| compound | symmetry | system | functional | result |
|---|---|---|---|---|
| Ga2Al2N3Sb | Pm | - | PET-MAD-S 1.6 (machine-learned potential) | Hill-averaged shear modulus G_H 33.38 GPa; Young's modulus (Voigt–Reuss–Hill average) 87.24 GPa |
| HfZrCo₆B | #99 | -1.2% biaxial strain in the (100) plane | DFT (PBE) | atomic volume 11.9 A^3/atom |